Calculated properties

| Compound | Case | Theory | Remark | Result |
|---|---|---|---|---|
| a-In–Ga–Zn–O with cation ratio In:Ga:Zn = 2:1:1 | O atom (bonded to 1 In, 1 Ga and 2 Zn; 2.62 Å from the defect) at an O vacancy (charge +2; the missing O was bonded to 2 In and 2 Ga; nearest metals In at 2.2 Å, In at 2.5 Å, Ga at 2.5 Å, Ga at 2.6 Å and In at 3.0 Å) | r2SCAN | such values missed their lab check; a learned potential made the glass; includes a lasting rearrangement of the glass | nuclear quadrupole coupling constant C_Q of ¹⁷O -3.13 MHz; electric-field-gradient (EFG) asymmetry η 0.38 |
| low-density a-InGaZnO$_4$ (ρ = 5.53 g/cm³) | O atom (bonded to 1 In, 1 Ga and 1 Zn at 1.91 to 2.06 Å), pristine structure from quench run 1 | LAK on r2SCAN geometries | such values missed their lab check; a learned potential made the glass | nuclear quadrupole coupling constant C_Q of ¹⁷O 3.04 MHz |
| amorphous InZnO_x (In/Zn = 1/1) | O atom (bonded to 1 In and 3 Zn; 3.94 Å from the defect) at interstitial H (charge +1; as a hydroxyl; nearest metals Zn at 2.4 Å, In at 2.5 Å, Zn at 2.6 Å, In at 2.6 Å and In at 2.7 Å) | HSE06 on r2SCAN geometries | such values missed their lab check; a learned potential made the glass | nuclear quadrupole coupling constant C_Q of ¹⁷O -3.67 MHz |
| amorphous Ga$_2$O$_3$ (a-Ga$_2$O$_3$) | O atom (bonded to 3 Ga; 2.47 Å from the defect) at an O vacancy (charge 0; the missing O was bonded to 3 Ga; nearest metals Ga at 1.6 Å, Ga at 1.6 Å, Ga at 3.0 Å, Ga at 3.1 Å and Ga at 3.8 Å) | r2SCAN | such values missed their lab check; a learned potential made the glass; the sign means little, as η is near 1 | nuclear quadrupole coupling constant C_Q of ¹⁷O 5.15 MHz; electric-field-gradient (EFG) asymmetry η 0.98 |
| a-In–Ga–Zn–O with cation ratio In:Ga:Zn = 4:1:1 | O atom (bonded to 3 In and 1 Zn at 2.01 to 2.41 Å), pristine structure from quench run 1 | r2SCAN with semicore states | such values missed their lab check; a learned potential made the glass | nuclear quadrupole coupling constant C_Q of ¹⁷O 1.54 MHz |
| a-In–Ga–Zn–O with cation ratio In:Ga:Zn = 3:2:1 | O atom (bonded to 3 In and 1 Ga; 3.64 Å from the defect) at an O vacancy (charge 0; the missing O was bonded to 2 In and 2 Ga; nearest metals In at 1.9 Å, Ga at 2.2 Å, In at 2.3 Å, Ga at 2.4 Å and In at 2.9 Å) | HSE06 on r2SCAN geometries | such values missed their lab check; a learned potential made the glass; the sign means little, as η is near 1 | nuclear quadrupole coupling constant C_Q of ¹⁷O 3.28 MHz |
| amorphous In-Ga oxide (In:Ga = 1:5) | O atom (bonded to 2 Ga; to 3 Ga without the defect; 1.82 Å from the defect) at an O vacancy (charge 0; the missing O was bonded to 3 Ga; nearest metals Ga at 1.5 Å, Ga at 1.8 Å, Ga at 2.1 Å, Ga at 3.2 Å and Ga at 3.5 Å) | HSE06 on r2SCAN geometries | such values missed their lab check; a learned potential made the glass | nuclear quadrupole coupling constant C_Q of ¹⁷O -6.94 MHz |
| amorphous InGaO_x (In/Ga = 3/1) | O atom (bonded to 2 In and 1 Ga; 3.81 Å from the defect) at an O vacancy (charge +2; the missing O was bonded to 2 In and 2 Ga; nearest metals In at 2.2 Å, Ga at 2.4 Å, In at 2.5 Å, Ga at 2.6 Å and Ga at 3.4 Å) | HSE06 on r2SCAN geometries | such values missed their lab check; a learned potential made the glass; includes a lasting rearrangement of the glass | nuclear quadrupole coupling constant C_Q of ¹⁷O 4.74 MHz |